Within B2GP-PLYP-D3(BJ)//ωB97X-D3(BJ), the gas-phase dissociative ionization e⁻ + SiH2(PMe3) → SiH2 + PMe3⁺ + 2 e⁻ (remark: not checked against measurements) is found to have a thermochemical onset at 0 K of 9.38 eV.
Within CCSD(T)//ωB97X-D3(BJ), the gas-phase dissociative electron attachment e⁻ + RuCl2Br2 → RuCl2Br + Br⁻ (remark: not checked against measurements; some of this molecule's thresholds have a large triples correction) is found to have a thermochemical onset at 0 K of -1.34 eV.
Within r2SCAN-D4//ωB97X-D3(BJ), the gas-phase dissociative electron attachment e⁻ + NiPr2 → NiPr⁻ + iPr (parent molecule: diisopropylaminyl radical) (remark: not checked against measurements) is found to have a thermochemical onset at 0 K of 2.51 eV.
the gas-phase dissociative electron attachment e⁻ + RuCpMe(CO)2 → RuCp(CO)2⁻ + CH3 was studied in ωB97M-V//ωB97X-D3(BJ) (remark: not checked against measurements), where its thermochemical onset at 0 K equals 0.61 eV.
Within r2SCAN-D4//ωB97X-D3(BJ), the gas-phase dissociative electron attachment e⁻ + NEtMe → CH3CH2NCH2 + H⁻ (parent molecule: ethylmethylaminyl radical) (remark: not checked against measurements) is found to have a thermochemical onset at 0 K of 0.99 eV.
Within ωB97M-V//ωB97X-D3(BJ), dissociative electron ionisation of an isolated InCl$_2$(OCH$_2$CF$_3$) molecule into InCl$_2$⁺, neutral OCH$_2$CF$_3$ and 2 outgoing electrons (remark: not checked against measurements) is found to have a thermochemical onset at 0 K of 11.23 eV.
Within ωB97M-V//ωB97X-D3(BJ), the gas-phase dissociative ionization e⁻ + YCl3(OH2) → YCl3 + H2O⁺ + 2 e⁻ (remark: not checked against measurements) is found to have a thermochemical onset at 0 K of 13.66 eV.
the gas-phase dissociative ionization e⁻ + WCp(NO) → WCp⁺ + NO + 2 e⁻ was studied in ωB97M-V//ωB97X-D3(BJ) (remark: not checked against measurements; a ground state's spin is unsure; spin-contaminated), where its thermochemical onset at 0 K equals 9.84 eV.
the gas-phase dissociative ionization e⁻ + AlF(NH2) → Al(NH2)⁺ + F + 2 e⁻ was studied in PBE0-D3(BJ)//ωB97X-D3(BJ) (remark: not checked against measurements), where its thermochemical onset at 0 K equals 13.23 eV.
the reaction SF$_3$Br(g) + e⁻ → SF$_3$⁻(g) + Br(g) was studied in r2SCAN-D4//ωB97X-D3(BJ) (remark: not checked against measurements), where its thermochemical onset at 0 K equals -0.85 eV.
the dissociation of an isolated BHI molecule into BH and I⁻ upon capture of a free electron was studied in ωB97M-V//ωB97X-D3(BJ) (remark: not checked against measurements), where its thermochemical onset at 0 K equals -0.26 eV.
Within ωB97M-V//ωB97X-D3(BJ), the gas-phase ion-pair formation e⁻ + NH2OH → NH2⁺ + OH⁻ + e⁻ (parent molecule: hydroxylamine) (remark: not checked against measurements) is found to have a thermochemical onset at 0 K of 12.08 eV.
the gas-phase ion-pair formation e⁻ + CHCl → CCl⁺ + H⁻ + e⁻ was studied in CCSD(T)//ωB97X-D3(BJ) (remark: not checked against measurements; a ground state's spin is unsure; spin-contaminated), where its thermochemical onset at 0 K equals 11.36 eV.
the gas-phase ion-pair formation e⁻ + BMe2Br → BMe2⁺ + Br⁻ + e⁻ was studied in ωB97M-V//ωB97X-D3(BJ) (remark: not checked against measurements), where its thermochemical onset at 0 K equals 7.19 eV.
the gas-phase dissociative ionization e⁻ + AsO2I → AsOI⁺ + O + 2 e⁻ was studied in PBE0-D3(BJ)//ωB97X-D3(BJ) (remark: not checked against measurements), where its thermochemical onset at 0 K equals 12.47 eV.
the gas-phase dissociative ionization e⁻ + ZrH3(SH) → ZrH2(SH)⁺ + H + 2 e⁻ was studied in PBE0-D3(BJ)//ωB97X-D3(BJ) (remark: not checked against measurements), where its thermochemical onset at 0 K equals 10.08 eV.
Within B2GP-PLYP-D3(BJ)//ωB97X-D3(BJ), the gas-phase ion-pair formation e⁻ + HNEt2 → NHEt⁺ (rearranged) + C2H5⁻ + e⁻ (parent molecule: diethylamine) (remark: not checked against measurements) is found to have a thermochemical onset at 0 K of 9.00 eV.
the gas-phase dissociative ionization e⁻ + Si(OMe)3(OtBu) → Si(OMe)3 + OtBu⁺ (rearranged) + 2 e⁻ was studied in B2GP-PLYP-D3(BJ)//ωB97X-D3(BJ) (remark: not checked against measurements), where its thermochemical onset at 0 K equals 11.25 eV.
the dissociation of an isolated CFCl$_2$ molecule into CFCl and Cl⁻ upon capture of a free electron was studied in B2GP-PLYP-D3(BJ)//ωB97X-D3(BJ) (remark: not checked against measurements), where its thermochemical onset at 0 K equals -0.95 eV.
the reaction AgCl(N$_2$)(g) + e⁻ → AgCl⁻(g) + N$_2$(g) was studied in r2SCAN-D4//ωB97X-D3(BJ) (remark: not checked against measurements), where its thermochemical onset at 0 K equals -0.98 eV.
the gas-phase ion-pair formation e⁻ + SiCpCl2 → SiCpCl⁺ + Cl⁻ + e⁻ was studied in ωB97M-V//ωB97X-D3(BJ) (remark: not checked against measurements), where its thermochemical onset at 0 K equals 6.93 eV.
the gas-phase dissociative electron attachment e⁻ + SbH2(SiMe3) → SbH2 + SiMe3⁻ was studied in PBE0-D3(BJ)//ωB97X-D3(BJ) (remark: not checked against measurements), where its thermochemical onset at 0 K equals 1.87 eV.
the gas-phase reaction e + HfBr$_3$ → HfBr$_2$ + Br⁺ + 2e was studied in CCSD(T)//ωB97X-D3(BJ) (remark: not checked against measurements), where its thermochemical onset at 0 K equals 16.09 eV.
the gas-phase dissociative electron attachment e⁻ + AlMe2(iPr) → AlMe(iPr) + CH3⁻ was studied in CCSD(T)//ωB97X-D3(BJ) (remark: not checked against measurements), where its thermochemical onset at 0 K equals 3.47 eV.
dissociative electron ionisation of an isolated HfCl(NH$_3$) molecule into HfCl⁺, neutral NH$_3$ and 2 outgoing electrons was studied in ωB97M-V//ωB97X-D3(BJ) (remark: not checked against measurements; spin-contaminated), where its thermochemical onset at 0 K equals 8.05 eV.
the dissociation of an isolated (CH$_2$SiH$_3$)$_2$ molecule into SiH$_3$CHCH$_2$SiH$_3$ and H⁻ upon capture of a free electron (parent molecule: 1,4-disilabutane) was studied in r2SCAN-D4//ωB97X-D3(BJ) (remark: not checked against measurements), where its thermochemical onset at 0 K equals 3.11 eV.
the gas-phase dissociative ionization e⁻ + n-C5H12 → nPr + C2H5⁺ + 2 e⁻ (parent molecule: pentane) was studied in PBE0-D3(BJ)//ωB97X-D3(BJ), where its thermochemical onset at 0 K equals 11.73 eV.
the gas-phase dissociative electron attachment e⁻ + GaH3(NHMe2) → GaH2(NHMe2)⁻ (as loosely held pieces) + H was studied in r2SCAN-D4//ωB97X-D3(BJ) (remark: not checked against measurements), where its thermochemical onset at 0 K equals 2.96 eV.
Within r2SCAN-D4//ωB97X-D3(BJ), the electron-induced dipolar dissociation of gaseous YCl$_2$(NCO) into Cl⁻ and YCl(NCO)⁺ (remark: not checked against measurements) is found to have a thermochemical onset at 0 K of 8.13 eV.
Within ωB97M-V//ωB97X-D3(BJ), ion-pair production in the gas phase (e + MoH(CO)5 → Mo(CO)5⁺ + H⁻ + e) (remark: not checked against measurements; far from the other functionals) is found to have a thermochemical onset at 0 K of 8.82 eV.
Within ωB97M-V//ωB97X-D3(BJ), Cl-atom loss on electron ionization of gaseous WCl(NH$_2$) (products: W(NH$_2$)⁺ + Cl + 2 e⁻) (remark: not checked against measurements; a ground state's spin is unsure) is found to have a thermochemical onset at 0 K of 11.49 eV.
Within B2GP-PLYP-D3(BJ)//ωB97X-D3(BJ), the gas-phase dissociative ionization e⁻ + HfCp(NH2) → HfCp⁺ + NH2 + 2 e⁻ (remark: not checked against measurements; a ground state's spin is unsure) is found to have a thermochemical onset at 0 K of 10.46 eV.